We ran ωB97M-V/SMD//B3LYP-D4 on the second transition state in the aqueous cleavage of the Zr-N bond of Zr(OH)3-NH2 (a cluster model of the oxidised surface of a nitride of Zr) by HCl (3 further explicit waters, etchant at 1 mol/L, its parts already together, a path on which the metal first binds the new group; at this point: Zr-O forms and Zr-N breaks) and found that its Zr-N Wiberg bond order (bond to the leaving group) is 0.12, its intrinsic atomic orbital charge on the central Zr is 1.62 e, its intrinsic atomic orbital charge on the leaving N is -0.84 e and its Zr-O Wiberg bond order (forming bond) is 0.27.